Simulation summary

## Ra2AcTaO6 [R-3, rhombohedral]
r²SCAN results
average electron effective mass: 0.73 m_e

## MnS [P63/mmc]
r²SCAN results
average electron effective mass: 0.71 m_e

## Tl3VO4 [P-3, trigonal]
r2SCAN+rVV10 results
average electron effective mass: 1.43 m_e

## LuBeAlC2 [P3m1, trigonal]
r2SCAN+rVV10 results
average electron effective mass: 0.40 m_e

## normal spinel MgAl2O4
r²SCAN results
average electron effective mass: 0.40 m_e

## Ag2Hg9Sb4I8 [P-4, tetragonal]
r²SCAN results
average electron effective mass: 0.13 m_e

## Ba3Th3Sb2As4 [P-3m1, trigonal]
r2SCAN+rVV10 results
average electron effective mass: 0.26 m_e

## ZnGa2SnP4 [Pm, monoclinic]
r²SCAN results
average electron effective mass: 0.21 m_e

## BaCuSbSe3 [Cc, monoclinic]
r²SCAN results
average electron effective mass: 0.32 m_e

## Li2ZnSiS4 [I-4, tetragonal]
r²SCAN results
average electron effective mass: 0.52 m_e

## BaGa2Te4 [Cccm, orthorhombic]
r2SCAN+rVV10 results
average electron effective mass: 0.26 m_e

## BiSCl [Pmmn]
r²SCAN results
average electron effective mass: 0.38 m_e

## Te2IBr [C2/m, monoclinic]
r²SCAN results
average electron effective mass: 0.31 m_e

## Sr2GaNbO6 [I4/m]
r²SCAN results
average electron effective mass: 1.89 m_e

## MnSiP2 [I-42d]
r2SCAN+rVV10 results
average electron effective mass: 1.17 m_e

## CaMg3Te4 [R-3m]
r2SCAN+rVV10 results
average electron effective mass: 0.75 m_e